Simulation summary

a-InGaZnO4, In atom (bonded to 6 O; 3.57 Å from the defect) at an O vacancy holding one H (charge -1; as H on metal; the missing O was bonded to 1 In and 3 Ga; nearest metals Ga at 2.0 Å, Ga at 2.2 Å, Ga at 2.5 Å, In at 2.5 Å and In at 2.9 Å) | HSE06 on r2SCAN geometries (remark: such values missed their lab check, which had only other elements; a learned potential made the glass; metals trap two of the electrons, and in HSE06 such forms are almost never as stable as charge +1) | quadrupole coupling C_Q of ¹¹⁵In: 220 MHz
amorphous In-Ga-Zn oxide (In:Ga:Zn = 5:1:6), In atom (bonded to 6 O; 3.50 Å from the defect) at an O vacancy holding two H (charge 0; as two H on metals; the missing O was bonded to 1 In and 3 Zn; nearest metals Zn at 1.9 Å, Zn at 1.9 Å, In at 2.1 Å, Zn at 2.2 Å and In at 3.6 Å) | LAK on r2SCAN geometries (remark: such values missed their lab check, which had only other elements; a learned potential made the glass) | quadrupole coupling C_Q of ¹¹⁵In: -163 MHz
a-InGaZnO (In:Ga:Zn = 5:1:3), In atom (bonded to 6 O; to 5 O without the defect; 3.36 Å from the defect) at an O vacancy holding two H (charge 0; as two H on metals; the missing O was bonded to 3 In and 1 Ga; nearest metals Ga at 1.9 Å, In at 2.3 Å, In at 2.3 Å, In at 2.4 Å and In at 3.5 Å) | LAK on r2SCAN geometries (remark: such values missed their lab check, which had only other elements; a learned potential made the glass; the sign means little, as η is near 1) | quadrupole coupling C_Q of ¹¹⁵In: 252 MHz
a-InGaZnO (In:Ga:Zn = 4:1:1), In atom (bonded to 5 O at 2.10 to 2.24 Å), no defects, quench #4 | LAK on r2SCAN geometries (remark: such values missed their lab check, which had only other elements; a learned potential made the glass) | quadrupole coupling C_Q of ¹¹⁵In: 241 MHz